Computed values

When Co2TiV (Pmm2) (+2.4% biaxial strain parallel to (001)) is calculated with PBEsol, the density of states within about 0.2 eV of the Fermi energy is 1.454 states/eV per atom and the average Fermi velocity is 2.246 10⁵ m/s.
When rutile tin dioxide (+1% uniaxial strain parallel to [100]) is calculated with PBEsol, the hole effective mass (harmonic mean over directions) is 1.438 m0, the E_strain is 0.378 meV/atom and the σ (uniaxial, tension positive) is 1.107 GPa.
When AsIn2P (P-4m2) (+2.25% biaxial strain parallel to (001)) is calculated with PBEsol, the (001) out-of-plane strain is -2.537 %.
We ran PBE on Co2IrRu (C2/m) (+1.6% uniaxial strain parallel to [010]) and found that its density of states within about 0.2 eV of the Fermi energy is 1.470 states/eV per atom, its average Fermi velocity is 3.270 10⁵ m/s, its spin polarization near the Fermi level is -9.61 %, its highest spin moment of any atom is 1.262 Bohr magnetons, its E_strain is 3.711 meV/atom and its σ (uniaxial, tension positive) is 5.822 GPa.
We ran r2SCAN on CoGeNiSi (Pm) (-1.6% uniaxial strain parallel to [100]) and found that its density of states within about 0.2 eV of the Fermi energy is 0.300 states/eV per atom.
When FeMnPd6 (P4/mmm) is calculated with LDA, the net spin moment is 1.08 Bohr magnetons per atom.
We ran r2SCAN on paraelectric lithium tantalate (+3% biaxial strain parallel to (0001)) and found that its hole effective mass (harmonic mean over directions) is 1.899 m0 and its mean in-plane stress σ∥ (positive = tensile) is 8.050 GPa.
We ran PBE on CFeGeMn2 (P4/mmm) (with the lattice vectors of FeMn2CSn) and found that its density of states within about 0.2 eV of the Fermi energy is 0.902 states/eV per atom, its spin polarization near the Fermi level is -9.30 % and its highest spin moment of any atom is 1.440 Bohr magnetons.
When HfN4Ti3 (P4/mmm) is calculated with PBE, the cell volume per atom is 10.2 Å³/atom.
We ran PBEsol on Fe2PdPt (I4/mmm) and found that its cell volume per atom is 13.3 Å³/atom.
We ran PET-OMAD-S (machine-learned potential) on HgCdSnSe2S2 (C2) and found that its G_VRH is 13.33 GPa and its Hill-averaged Young's modulus is 34.16 GPa.
We ran PBEsol on Ge3Si2Sn (C222) (-1% biaxial strain parallel to (001)) and found that its E_strain is 1.945 meV/atom and its mean in-plane stress σ∥ (positive = tensile) is -1.286 GPa.
We ran PBEsol on hcp Cd (P63/mmc) and found that its density of states within about 0.2 eV of the Fermi energy is 0.217 states/eV per atom and its average Fermi velocity is 14.39 10⁵ m/s.
When CoNiSi2 (Pmn2_1) is calculated with revTPSS (remark: doubtful: it includes the strain energy of another functional's geometry), the enthalpy of formation is -0.60 eV atom⁻¹.
When B2MgO6Sr2 (C2/m) (+1.5% biaxial strain parallel to (010)) is calculated with PBE (remark: doubtful), the hole effective mass (harmonic mean over directions) is 2.342 m0.
When CoCu2In (P4/mmm) is calculated with PBEsol, the average Fermi velocity is 3.349 10⁵ m/s.
When Cu3Mn2 (I4/mmm) (+1% uniaxial strain parallel to [100]) is calculated with PBEsol, the c is 13.66 Å, the ρ is 8.131 g/cm³, the average nearest-neighbour interatomic distance is 2.511 Å, the shortest Mn–X distance (X in the first shell) is 2.516 Å, the distance from manganese to the furthest atom in its first coordination sphere is 3.028 Å and the average Poisson strain is -0.511 %.
We ran HSE06 on Nd2CuO4 (I4/mmm) and found that its net spin moment is 0.85 Bohr magnetons per atom.
When FeCoNi (P3m1) (-1.5% uniaxial strain along [0001]) is calculated with r2SCAN, the density of states within about 0.2 eV of the Fermi energy is 0.999 states/eV per atom, the average Fermi velocity is 2.832 10⁵ m/s, the spin polarization near the Fermi level is -73.97 % and the highest spin moment of any atom is 2.753 Bohr magnetons.
When ZrSn2N4 (P21/m) (at 5 GPa) is calculated with PBE, the cell volume per atom is 16.0 Å³/atom.
When HfN4TaTi2 (P2/m) is calculated with PET-OMat-S (machine-learned potential), the enthalpy of formation is -1.58 eV atom⁻¹.
When AlAs2Ga2N (Imm2) is calculated with PBEsol, the ρ is 5.081 g/cm³, the average nearest-neighbour interatomic distance is 2.214 Å, the unit-cell parameter a is 3.704 Å, the lattice constant b is 3.780 Å, the c is 15.42 Å and the average As-site bond length (4 nearest neighbors) is 2.392 Å.
We ran PBE on Ag3Al4Au3La2 (Amm2) and found that its cell volume per atom is 20.3 Å³/atom.
We ran HSE06 on HgSeTeZn (R3m) and found that its calculated minimum vertical band gap is 0.596 eV.
We ran LDA on CdPbSe2 (P3m1) (pressurized to 2 GPa) and found that its cell volume per atom is 30.0 Å³/atom.
We ran PBEsol on AgBrInP (P2/m) (pressurized to 6 GPa) and found that its density of states within about 0.4 eV of the Fermi energy is 0.268 states/eV per atom.
We ran PET-OMAD-S (machine-learned potential) on C5Zr6 (C2/m) and found that its min. optical phonon freq. at Γ (imag. as negative) is 181.7 cm-1.
We ran PBEsol on CdS3Se3Zn5 (Cm) (-0.5% biaxial strain parallel to (001)) and found that its calculated E_gap is 1.37 eV.
When GaAlPAs (R3m) is calculated with HSE06@PBE, the calculated minimum vertical band gap is 2.116 eV.
When Zn2GaAl3O8 (Cm) is calculated with MACE-MPA-0+D3(BJ) (machine-learned potential), the bulk elastic modulus is 190 GPa.
When B2 CoGa (Pm-3m) (-1.2% uniaxial strain along [110]) is calculated with AM05, the density of states within about 0.2 eV of the Fermi energy is 0.595 states/eV per atom, the average Fermi velocity is 2.843 10⁵ m/s, the E_strain is 0.732 meV/atom and the σ (uniaxial, tension positive) is -1.444 GPa.
We ran HSE03 on wurtzite GaAs (P63mc) and found that its calculated E_gap is 0.87 eV. When GaAs (phase not stated) is measured, the band gap is 1.42 eV (crystalline material).